Simulation summary

Within r²SCAN, Ir2CrGa (I4/mmm) is found to have an absolute value of eQV_zz/h at the gallium nucleus of 3.08 MHz and a frequency of the uppermost Ga NQR line of 1.54 MHz. Within r²SCAN, TaZrN (P4/nmm) is found to have an absolute value of eQV_zz/h at the tantalum nucleus of 708 MHz, a frequency of the uppermost Ta NQR line of 152 MHz, an EFG V_zz (N) of -2.23 ×10²¹ V/m², an EFG asymmetry (N) of 0.00, an absolute value of eQV_zz/h at the nitrogen nucleus of 1.10 MHz and a frequency of the uppermost N NQR line of 0.827 MHz. Ca(OH)Cl·4H2O (P-1) was studied in r2SCAN+rVV10, where its absolute value of eQV_zz/h at the chlorine nucleus equals 2.73 MHz and its frequency of the uppermost Cl NQR line equals 1.56 MHz. Within r2SCAN+rVV10, BeMgTe2 (P-4m2) is found to have an absolute value of eQV_zz/h at the beryllium nucleus of 0.107 MHz, a frequency of the uppermost Be NQR line of 0.054 MHz, an EFG V_zz (Te) of -16.0 ×10²¹ V/m² and an EFG asymmetry (Te) of 0.61.